4H-SiC [P63mc], interstitial Na, 4H polytype, charge +1, no free-carrier scattering, 1e20 defects/cm³ | PBEsol (partly with r²SCAN force constants) + T-matrix and Boltzmann transport (remark: the same calculation in r2SCAN missed its lab check on dopants that give free carriers; the defect's scattering is probably a little low; from a small supercell, whose images affect the defect strongly) | mean phonon-defect scattering rate from the force-constant change alone (2 THz) 0.061 ns⁻¹ | mean phonon-defect scattering rate from the force-constant change alone (3 THz) 0.33 ns⁻¹ | mean phonon-defect scattering rate from the force-constant change alone (4 THz) 1.1 ns⁻¹ | mean phonon-defect scattering rate from the force-constant change alone (6 THz) 6.6 ns⁻¹ | mean phonon-defect scattering rate from the force-constant change alone (8 THz) 48 ns⁻¹ | mean phonon-defect scattering rate from the force-constant change alone (12 THz) 120 ns⁻¹
wurtzite zinc oxide, point defect As_O, neutral charge state, 1 unpaired electron, defect concentration 1 × 10²⁰ cm⁻³ | r²SCAN + T-matrix and Boltzmann transport (remark: this method missed its lab check; leaves out scattering by the defect's spin or reorientation) | mean phonon-defect scattering rate from the force-constant change alone (1.5 THz) 34 ns⁻¹ | mean phonon-defect scattering rate from the force-constant change alone (2 THz) 130 ns⁻¹ | mean phonon-defect scattering rate from the force-constant change alone (3 THz) 70 ns⁻¹ | mean phonon-defect scattering rate from the force-constant change alone (4 THz) 63 ns⁻¹
zinc blende Ge₀.₅Si₀.₅, point defect Al_Si, ordered model, q = -1, n_def = 1×10²⁰ cm⁻³, without phonon-carrier scattering | HSE06 (partly with r²SCAN force constants) + T-matrix and Boltzmann transport (remark: the same calculation in r2SCAN missed its lab check on dopants that give free carriers; the change in the bonds probably reaches beyond the atoms calculated; the real, disordered material conducts heat much less well) | mean phonon-defect scattering rate from the force-constant change alone (0.5 THz) 0.0027 ns⁻¹ | mean phonon-defect scattering rate from the force-constant change alone (1 THz) 0.046 ns⁻¹ | mean phonon-defect scattering rate from the force-constant change alone (1.5 THz) 0.28 ns⁻¹ | mean phonon-defect scattering rate from the force-constant change alone (2 THz) 1.4 ns⁻¹ | mean phonon-defect scattering rate from the force-constant change alone (3 THz) 33 ns⁻¹ | mean phonon-defect scattering rate from the force-constant change alone (4 THz) 21 ns⁻¹
cubic boron arsenide [No. 216], point defect Hᵢ, -1 charge state, 1 × 10²⁰ defects per cm³, excluding phonon scattering by free carriers | PBEsol (partly with r²SCAN force constants) + T-matrix and Boltzmann transport (remark: the same calculation in r2SCAN missed its lab check on dopants that give free carriers; from a small supercell, whose images affect the defect strongly) | mean phonon-defect scattering rate from the force-constant change alone (1.5 THz) 0.26 ns⁻¹ | mean phonon-defect scattering rate from the force-constant change alone (2 THz) 0.90 ns⁻¹ | mean phonon-defect scattering rate from the force-constant change alone (3 THz) 7.2 ns⁻¹ | mean phonon-defect scattering rate from the force-constant change alone (4 THz) 36 ns⁻¹ | mean phonon-defect scattering rate from the force-constant change alone (6 THz) 35 ns⁻¹ | mean phonon-defect scattering rate from the force-constant change alone (8 THz) 31 ns⁻¹
silicon-I, point defect As_Si, +1 charge state, 1 × 10²⁰ defects per cm³, excluding phonon scattering by free carriers | HSE06 (partly with r²SCAN force constants) + T-matrix and Boltzmann transport (remark: the same calculation in r2SCAN missed its lab check on dopants that give free carriers) | mean phonon-defect scattering rate from the force-constant change alone (1 THz) 0.00076 ns⁻¹ | mean phonon-defect scattering rate from the force-constant change alone (1.5 THz) 0.0059 ns⁻¹ | mean phonon-defect scattering rate from the force-constant change alone (2 THz) 0.027 ns⁻¹ | mean phonon-defect scattering rate from the force-constant change alone (3 THz) 0.29 ns⁻¹ | mean phonon-defect scattering rate from the force-constant change alone (4 THz) 3.8 ns⁻¹ | mean phonon-defect scattering rate from the force-constant change alone (6 THz) 2.5 ns⁻¹
zinc blende indium phosphide [No. 216], vanadium atom occupying an In lattice site, 1×10^20 uncharged defects per cm³, each with 2 unpaired electrons | r²SCAN + T-matrix and Boltzmann transport (remark: this method missed its lab check; leaves out scattering by the defect's spin or reorientation) | mean phonon-defect scattering rate from the force-constant change alone (0.5 THz) 0.013 ns⁻¹ | mean phonon-defect scattering rate from the force-constant change alone (1 THz) 0.34 ns⁻¹ | mean phonon-defect scattering rate from the force-constant change alone (1.5 THz) 3.1 ns⁻¹ | mean phonon-defect scattering rate from the force-constant change alone (2 THz) 19 ns⁻¹ | mean phonon-defect scattering rate from the force-constant change alone (3 THz) 19 ns⁻¹
carbon [No. 227], point defect Liᵢ, -1 charge state, 1 × 10²⁰ defects per cm³, excluding phonon scattering by free carriers | PBEsol (partly with r²SCAN force constants) + T-matrix and Boltzmann transport (remark: the same calculation in r2SCAN missed its lab check on dopants that give free carriers; from a small supercell, whose images affect the defect strongly) | mean phonon-defect scattering rate from the force-constant change alone (4 THz) 0.24 ns⁻¹ | mean phonon-defect scattering rate from the force-constant change alone (6 THz) 1.3 ns⁻¹ | mean phonon-defect scattering rate from the force-constant change alone (8 THz) 4.8 ns⁻¹ | mean phonon-defect scattering rate from the force-constant change alone (12 THz) 37 ns⁻¹ | mean phonon-defect scattering rate from the force-constant change alone (16 THz) 110 ns⁻¹ | mean phonon-defect scattering rate from the force-constant change alone (24 THz) 120 ns⁻¹
wurtzite aluminum nitride, point defect Cl_N, +2 charge state, 1 × 10²⁰ defects per cm³, excluding phonon scattering by free carriers | r²SCAN + T-matrix and Boltzmann transport (remark: this method missed its lab check on dopants that give free carriers; the defect's scattering is probably a little low) | mean phonon-defect scattering rate from the force-constant change alone (2 THz) 0.18 ns⁻¹ | mean phonon-defect scattering rate from the force-constant change alone (3 THz) 1.2 ns⁻¹ | mean phonon-defect scattering rate from the force-constant change alone (4 THz) 5.6 ns⁻¹ | mean phonon-defect scattering rate from the force-constant change alone (6 THz) 94 ns⁻¹ | mean phonon-defect scattering rate from the force-constant change alone (8 THz) 130 ns⁻¹ | mean phonon-defect scattering rate from the force-constant change alone (12 THz) 120 ns⁻¹